AgSn in P2/m, no. 10 by OFR2 => N(E) within ~0.4 eV of E_F 0.343 states/eV per atom
CGe12Si3 in P3m1, no. 156 by PBEsol => N(E) within ~0.4 eV of E_F 0.085 states/eV per atom
Mo8Al3B in P422, no. 89 by LDA => N(E) within ~0.4 eV of E_F 0.694 states/eV per atom
nine-layer rhombohedral BaRuO3, [0001] axis strained uniaxially by +0.8% by r²SCAN => N(E) within ~0.4 eV of E_F 0.586 states/eV per atom, ΔE vs. the undeformed cell 0.612 meV per atom, uniaxial stress σ (positive in tension) 1.779 GPa
La6Zn4AlIn in I4/mmm, no. 139 by r2SCAN+SOC => N(E) within ~0.4 eV of E_F 0.883 states/eV per atom
Pt3Te4Se2 in R3, no. 146 by LDA (VWN) => N(E) within ~0.4 eV of E_F 0.369 states/eV per atom
TiCo3Al2 in P4/mmm, no. 123 by PBEsol => N(E) within ~0.4 eV of E_F 0.631 states/eV per atom, spin polarisation of the electronic states near the Fermi level 7.95 %, maximum local spin moment 0.379 μB
K2InLiTeSe in I212121, no. 24, in the K2NaLiTeSe lattice by LDA => N(E) within ~0.4 eV of E_F 0.211 states/eV per atom
Ta2NbN3 in Ima2, no. 46 by PBEsol => N(E) within ~0.4 eV of E_F 0.126 states/eV per atom, polycrystalline shear modulus in the Voigt-Reuss-Hill approximation 188.9 GPa, polycrystalline Young's modulus (Hill) 473.2 GPa, VRH Poisson's ratio 0.253, speed of sound (longitudinal, polycrystalline) 6.829 km s⁻¹, S-wave velocity of the polycrystalline material 3.929 km s⁻¹
Mn2Co4Al3In3 in I4/mmm by HSE06 => N(E) within ~0.4 eV of E_F 0.341 states/eV per atom, spin polarisation of the electronic states near the Fermi level -48.01 %, maximum local spin moment 4.311 μB
MgZnLa4N4 in Cmmm, no. 65 by TASK => N(E) within ~0.4 eV of E_F 0.282 states/eV per atom
NbNi in P4/nmm, no. 129 by HSE03 => N(E) within ~0.4 eV of E_F 0.561 states/eV per atom